Calculated properties

We ran PET-OMat-S (machine-learned potential) on RuCo2Ni2Al5 (R3m) (remark: without LO-TO splitting) and found that its highest phonon wavenumber at q = 0 (without LO–TO splitting) is 350 cm-1.
When CaSbO₃ (C2/m) is calculated with r2SCAN (remark: without LO-TO splitting), the highest phonon wavenumber at q = 0 (without LO–TO splitting) is 639 cm-1.
We ran MACE-MPA-0 (machine-learned potential) on LaZr2Si (Cmcm) (remark: without LO-TO splitting) and found that its highest phonon wavenumber at q = 0 (without LO–TO splitting) is 221 cm-1.
When Cd₃PbS₂Te₂ (R3m) is calculated with PBEsol (remark: without LO-TO splitting), the highest phonon wavenumber at q = 0 (without LO–TO splitting) is 251 cm-1.
We ran HSE06 on Sc₂InTe (R3̄m) (remark: without LO-TO splitting) and found that its highest phonon wavenumber at q = 0 (without LO–TO splitting) is 241 cm-1.
When Ti₂Cu₃Ru (Cmmm) is calculated with PBEsol (remark: without LO-TO splitting), the highest phonon wavenumber at q = 0 (without LO–TO splitting) is 292 cm-1.
We ran MACE-MPA-0 (machine-learned potential) on Sr₂Rh₄NiBi₃ (P4̄m2) (remark: without LO-TO splitting) and found that its highest phonon wavenumber at q = 0 (without LO–TO splitting) is 177 cm-1.
We ran PET-OMat-S (machine-learned potential) on HfSiSe (P4/nmm) (+2% biaxial strain in the (100) plane, other dimensions held) (remark: without LO-TO splitting) and found that its highest phonon wavenumber at q = 0 (without LO–TO splitting) is 325 cm-1.
We ran PBEsol on anti-CdCl2-type Cs2O (R-3m) (+3% biaxial strain in the (0001) plane) (remark: without LO-TO splitting) and found that its highest phonon wavenumber at q = 0 (without LO–TO splitting) is 265 cm-1.
When PbNiO3 (Pm-3m) is calculated with MACE-MPA-0 (machine-learned potential) (remark: without LO-TO splitting), the highest phonon wavenumber at q = 0 (without LO–TO splitting) is 521 cm-1.
We ran rVV10 on C12H14MnN4O14 (P-1) (remark: without LO-TO splitting) and found that its highest phonon wavenumber at q = 0 (without LO–TO splitting) is 3523 cm-1.
We ran MACE-MPA-0 (machine-learned potential) on Pt₃Au (Pm3̄m) (remark: without LO-TO splitting) and found that its highest phonon wavenumber at q = 0 (without LO–TO splitting) is 163 cm-1.